DFT results

optB86b-vdW gives a neutral Pt antisite on the Ti site (site 2 of 2) in GePt<sub>4</sub>Si<sub>3</sub>Ti<sub>4</sub> [I-42m] (vs. pure elements, 24 atoms/cell) (remark: doubtful: it includes the strain energy of another functional's geometry) a defect formation energy of 4.08 eV.

r2SCAN+rVV10 gives a neutral Ge antisite on the Te site (site 10 of 10) in Bi<sub>3</sub>Ge<sub>4</sub>InTe<sub>10</sub> [Pm] (vs. pure elements, 36 atoms/cell) a defect formation energy of 1.40 eV.